Computed values

SrPdAuSn2 [P4/nmm] by r2SCAN => theoretical density 8.66 g/cc
SrCeInBr6 [P-31c] by r2SCAN+U => cell volume per atom 39.9 Å3/atom
RbFe(SeO3)(SeO4) [R-3m] by r2SCAN+U shifted to the HSE06 gap => direct absorption onset at α = 1 μm⁻¹ 3.78 eV, theoretical absorption edge offset above Eg 0.11 eV, direct absorption onset at α = 10 μm⁻¹ 4.00 eV, α_dir(589 nm) 0.00 per μm, maximum theoretical PV efficiency for a 0.5-micrometer-thick absorber (direct absorption only) 0.4 %
Y4SbTe3 [I4/mmm] by r2SCAN+rVV10 => interband ε2 at 0.5 eV 16, interband ε2 at 0.75 eV 3.6, interband ε2 at 1 eV 1.9, interband ε2 at 1.25 eV 1.4, interband ε2 at 1.5 eV 1.5, interband ε2 at 2 eV 2.5
Sc3Cu2Au [P-3m1] by r2SCAN => theoretical energy band gap 0.00 eV
RbTl2IF2 [P21/m] by r2SCAN+rVV10 => theoretical energy band gap 3.19 eV
ScCo2Sn [Fm-3m] by r2SCAN + spin-orbit coupling => μ_orb of Co (spins ∥ c) 0.046 μB, m_orb(Co) for M ∥ a 0.053 μB
Sc3WFe8 [R3m] by r2SCAN => net magnetic moment μ 1.23 μB per atom
Mg2Ir2Si3 [C2/m] by r2SCAN => shear modulus 75.0 GPa, Young's modulus E 192 GPa, ν 0.28, theoretical density 7.89 g/cc, B 138 GPa, A^U 0.77
Rb4RhGeCl12 [P4/mmm] by r2SCAN+rVV10 => maximum local spin magnetic moment μ_spin within a sphere 0.61 μB
BaAu2F12 [P-43m] by r2SCAN => ⟨q_Bader⟩(Ba) 1.82 e, ⟨q_Bader⟩(Au) 2.21 e, ⟨q_Bader⟩(F) -0.52 e
Co3Rh2Ir4 [C2/m] by r2SCAN => site-resolved magnetic moment (Rh) 0.20 μB